compound	space group	functional	remark	Nb3In–Nb3Bi mixing energy (Pm-3n endmembers as reference) [meV per atom]
Nb6InBi intermetallic	Pm-3	LDA (VWN)	doubtful: it includes the strain energy of another functional's geometry	10.04